DFT results

a shorted capacitor of polar (Pca21) Hf0.5Zr0.5O2 (001) between W(110) electrodes, 8 cation planes thick, ordered alloy, bcc W strained to fit the film, abrupt single-domain model, polarization counted from cubic fluorite, with 1/6 O added for each outermost cation at its top interface, polarized toward the top interface by r2SCAN+rVV10 (remark: not checked against measurements; includes any change in the interface's reconstruction) -> uncorrected oxygen incorporation energy at the stoichiometric interface with respect to O2 at 0 K -4.41 eV per O added
clean (11-20) face of GaN, reaction SiH4(g) → SiH3* + H* (dissociative adsorption; SiH3 goes to the N atom and H to the Ga atom) at two bonded surface atoms (bare Ga and bare N), 1.14 nm² surface cell by r2SCAN+rVV10 -> net Bader charge of the reacting N atom at the saddle point -1.79 e, net Bader charge of the reacting Ga atom at the saddle point 1.57 e, net Bader charge of the reacting Si atom at the saddle point 2.84 e, net Bader charge of the reacting H atom at the saddle point -0.68 e
gas-phase reaction MoF5(NMe2) → MoF5 + NMe2 by ωB97M(2)//PBE0-D3(BJ) (remark: not checked against measurements) -> bond dissociation enthalpy (BDE) at 298 K 216.0 kJ/mol
SiH3(NMe2) adsorbed on amorphous Si3N4 with 4.3 NH2 and 4.3 NH per nm², associative (non-dissociative) adsorption at 0.86 nm⁻² by r2SCAN+rVV10 (remark: not checked against measurements; one small patch, and a learned potential made the glass; the surface is metastable, as it has a lower form) -> energy of adsorption, negative when adsorption is favorable -0.59 eV
Hf(N(CH3)2)(NH) adsorbed on Hf/N-terminated HfN(100) by r2SCAN+rVV10//rev-vdW-DF2 (remark: the same calculation in rev-vdW-DF2 missed its lab check; the program warned about an electronic state) -> formation energy relative to Hf(s), CH4(g), NH3(g) and H2(g) -0.60 eV
Si2CN4 (Aea2, #41), Al in an interstitial position by DD-RSH-CAM (remark: a lower state may be missing; a charge may not be stable; this method missed its lab check) -> (+2/+3) level relative to the valence band maximum 3.04 eV, (+2/+3) level's depth below the conduction band minimum 4.43 eV, (+1/+2) level relative to the valence band maximum 3.10 eV, (+1/+2) level's depth below the conduction band minimum 4.37 eV
orthorhombic Pca2₁ ZrO2 with Ce on 12.5% of cation sites, the dopants ordered in consecutive neighbouring cation planes perpendicular to the polar phase's b axis, Zr28Ce4O64 supercell, zero stress by DFT-HSE06 (remark: not checked against measurements) -> calculated band gap Eg (counting any defect levels) 4.0 eV
amorphous SiO2 with 4.1 OH/nm², reaction O-H* + Ru(PhEt)(Et-chd) → O-Ru(PhEt)(Et-chd·H)* (Ru(PhEt)(Et-chd) = (1-ethyl-1,4-cyclohexadiene)(ethylbenzene)ruthenium) at a full inhibitor layer of butylphosphonic acid (bound by BuPO3H2 + OH* → PC4H10O3* + H2O; 3.4 per nm²), less one molecule per cell,, 1.45 nm² supercell by r2SCAN+rVV10 (remark: not checked against measurements; a spectator ligand has slipped on or left its metal; one patch of a glass that a learned potential made; the slab has a lower form) -> adsorbed-product state energy with respect to the isolated reactants 0.76 eV
Ti at the coincidence interface between Al(111) and Ti-terminated TiN(111), Γ = 1/0.90 atoms/nm², 13:12 interface supercell, twisted by 16.1°, TiN lattice strained -1.7% and -1.7% by DFT-PBEsol (remark: the same calculation in r2SCAN missed its lab check; an idealized interface, with no sites tried inside the TiN; may depend on the cell's size; the fracture surfaces are metastable; the conductor would break within itself first) -> ΔW_sep per solute atom (Rice-Wang), solute on the Al fracture surface, negative for embrittlement 0.23 eV
Ni adatom on freestanding monolayer 1T-HfS2 by r2SCAN+rVV10 -> lowest-energy charge state for a mid-gap Fermi level 0.00 e
amorphous In-Ga-Zn-O (In:Ga:Zn = 5:1:6), Zn atom (neighbours O at 1.98, 1.98, 2.04, 2.08 and 2.43 Å; nearest metal Zn at 2.90 Å), quenched structure 4, no defects by r2SCAN ΔSCF (remark: not checked against measurements; a learned potential made the glass) -> Zn 2p core-level shift (CLS) from the mean Zn binding energy in the pristine film 0.07 eV
InP, Mo replacing In, charge state +1, 2 unpaired electrons, free-carrier scattering neglected, defect concentration 1 × 10²⁰ cm⁻³ by PBEsol (partly with r2SCAN force constants) + T-matrix and Boltzmann transport (remark: the same calculation in r2SCAN missed its lab check on dopants that give free carriers; leaves out scattering by the defect's spin or reorientation) -> lattice thermal conductivity at 300 K with defect scattering from the mass difference only 46.7 W/m-K